DFT results

Compound	Symmetry	System	Method	Result	expt.
VMoP2I2	P-6m2, No. 187	at 1 GPa	rev-vdW-DF2	average volume per atom 23.1 Å3/atom	-
Na2H3CO4F	P2_1/m, No. 11	(010) in-plane biaxial strain of -2%	SevenNet-0 (machine-learned potential)	E(ε) − E(0) 2.601 meV/atom; average in-plane stress (tensile positive) -2.113 GPa	-
iron monosilicide (FeSi)	P2_13, No. 198	cell parameters taken from RuSi	DFT-PBEsol	average nearest-neighbour interatomic distance 2.347 Å; average Fe-site bond length (13 nearest neighbors) 2.686 Å	-
vanadium pentoxide (V2O5)	R-3m, No. 166	-	PET-OMat-S (machine-learned potential)	lowest optical-branch frequency at the BZ center (negative for an imaginary mode) -46.19 cm⁻¹	-
Sc2Se2Te	I-4m2, No. 119	-	RPBE	formation energy from the elements -1.29 eV atom⁻¹	-
beta-TaNO	P21/c	-2.4% uniaxial strain along [001]	HSE06@PBE	theoretical E_gap 3.21 eV	unstrained TaNO (P21/c): band gap = 2.5 eV (approximate value)
SnC	Imm2	-	DFT (LDA)	density of states within about 0.2 eV of the Fermi energy 0.284 states/eV per atom	-
AuTlAs2	P4/mmm, No. 123	-	DFT-PBE	density of states within about 0.2 eV of the Fermi energy 0.394 states/eV per atom; average vF 8.152 10⁵ m/s	-